Calculated properties

According to PBEsol + dilute-defect thermodynamics, a Sc monovacancy in ScAl [Pm-3m] (remark: the same calculation in r2SCAN missed its lab check on diffusion in compounds) has an E_f^eff (300 °C, stoichiometric) of 0.78 eV, an apparent activation energy of defect formation at 300 °C for a 0.2 at.% Al excess of 0.28 eV and an apparent activation energy of defect formation at 300 °C for a 0.2 at.% Sc excess of 1.25 eV.

According to HSE, a N-on-O substitution neighboring a N-on-O substitution in α-alumina [R-3c] (charge +1, spin 1/2, about C1 symmetry, nucleus: N with 1 N at 1.42 Å and 3 Al at 1.86 to 2.01 Å, part of the defect, 1.42 Å from the atom with the most spin) has a ¹⁴N principal hyperfine coupling constant (smallest in magnitude) of -9.62 MHz, an intermediate-magnitude principal value of the ¹⁴N hyperfine tensor of -10.2 MHz, a largest-magnitude principal value of the ¹⁴N hyperfine tensor of 32.8 MHz and a core spin-polarisation contribution to the ¹⁴N Fermi contact term of -13.1 MHz.